DFT results

Compound, System, Theory, Remark, Result
gas-phase reaction Sc(acac)3 → Sc(CH3C(O)CHC(CH2)O)(acac) + Hacac, "Hacac: acetylacetone (enol), acac: acetylacetonate", r2SCAN+rVV10//PBE0-D3(BJ), not checked against measurements, reaction enthalpy at 298 K 284.8 kJ/mol
gas-phase reaction WCl5 + HOSiH2OSiH2OH → W(OSiH2OSiH2OH)Cl4 + HCl, second reactant: a molecular model of a pair of neighbouring silanols; surface modeled: silica, ωB97M-V//ωB97X-D3(BJ), "not checked against measurements; the new group bends back onto the metal, which a surface may not allow; strong spin-orbit coupling is left out", reaction enthalpy at 298 K -91.0 kJ/mol; Gibbs energy of reaction at 100 °C and 1 bar -68.6 kJ/mol; Gibbs energy of reaction at 200 °C and 1 bar -63.5 kJ/mol; Gibbs energy of reaction at 300 °C and 1 bar -58.5 kJ/mol; Gibbs energy of reaction at 400 °C and 1 bar -53.8 kJ/mol
gas-phase reaction Hf(CH3)2Cp2 + Si(OH)(NH2)3 → Hf(OSi(NH2)3)(CH3)Cp2 + CH4, second reactant: a molecular model of a silanol on nitride; surface modeled: silicon nitride, PW6B95-D3(BJ)//ωB97X-D3(BJ), not checked against measurements, reaction enthalpy at 298 K -197.3 kJ/mol
gas-phase abstraction Si(CH3)3(N(CH3)2) + H → Si(CH2)(CH3)2(N(CH3)2) + H2, -, ωB97M-V//ωB97X-D3(BJ), -, reaction enthalpy at 298 K -7.5 kJ/mol; Gibbs energy of reaction at 100 °C and 1 bar -16.2 kJ/mol; Gibbs energy of reaction at 200 °C and 1 bar -18.6 kJ/mol; Gibbs energy of reaction at 300 °C and 1 bar -21.0 kJ/mol; Gibbs energy of reaction at 400 °C and 1 bar -23.4 kJ/mol